Simulation summary

Calculations on tetragonal MgCdHg2S4 [I-42m, No. 121] with r2SCAN yield a volume of 25.0 Å³ per atom.
Calculations on tetragonal MgAu5As [P4/mmm, No. 123] (lattice fixed to that of MgPt5As) with HSE06 (remark: doubtful) yield a density of states within about 0.2 eV of the Fermi level of 0.252 states/eV per atom.
Calculations on trigonal Fe3Al2Ge [P-3m1, No. 164] (lattice fixed to that of Fe3Al2Si) with PBEsol+DMFT yield a largest lasting moment of a d shell in the paramagnet of 0.324 μB, a largest instantaneous moment of a d shell of 1.640 μB and a mass enhancement of the quasiparticles of 1.454.
With r2SCAN, we obtain for triclinic AgCuCdSnSe2S2 [P1, No. 1] a volume of 24.4 Å³ per atom.
With LAK, we obtain for trigonal NbTa2Mo6 [P-31m, No. 162] an energy of formation of -0.10 eV per atom.
With r²SCAN+D4, we obtain for NaCuGaBO4 [I-4] a hole mass (harmonic mean over directions) of 7.065 m_e.
With r2SCAN, we obtain for tetragonal Ba2P [I41/amd, No. 141] (lattice fixed to that of Sr2P) a mean distance to the nearest neighbour of 3.034 Å and a mean distance from the Ba site to its 3 nearest neighbours of 3.066 Å.
With WC, we obtain for monoclinic Sc2InAlN4 [P2/m, No. 10] (uniaxial [100] strain of +3.6%) a calculated smallest direct gap of 1.479 eV.
Calculations on tetragonal TaW5Nb2 [I4/mmm, No. 139] (lattice fixed to that of TaW5Mo2) with PBEsol yield a resistivity from phonons at 300 K (in the basal plane) of 3.381 μΩ cm, a resistivity from phonons at 300 K (along c) of 3.413 μΩ cm, an electron-phonon coupling constant λ of 0.199 and an electrons' mean free path at 300 K of 24.18 nm.
With PBEsol, we obtain for ZnIn2O4 [Imma] a volume of 12.6 Å³ per atom.
With HSE06, we obtain for CaZnCdGaAl [C2] a density of states within about 0.4 eV of the Fermi level of 0.273 states/eV per atom and a highest zone-centre vibration of the computed cell of 273.6 cm⁻¹.
With PET-OMAD-S (machine-learned potential), we obtain for hexagonal SrTl2P2 [P63/mmc, No. 194] a volume of 27.2 Å³ per atom.
Calculations on triclinic PbBiVO5 [P-1, No. 2] (at 10 gigapascals) with r2SCAN (remark: without LO-TO splitting) yield a top optical phonon of 885 cm⁻¹.
Calculations on zircon-type bismuth vanadate with PBEsol yield a lowest optical phonon at the zone centre (negative if imaginary) of 70.17 cm⁻¹.
With OFR2, we obtain for tetragonal Ba2CaAl [P4/mmm, No. 123] a density of states within about 0.2 eV of the Fermi level of 0.849 states/eV per atom and a mean Fermi velocity of 3.194 10⁵ m/s.
Calculations on Nb5Fe [P4/mmm] with PBEsol+DMFT yield a largest lasting moment of a d shell in the paramagnet of 0.635 μB, a largest instantaneous moment of a d shell of 1.939 μB and a mass enhancement of the quasiparticles of 1.368.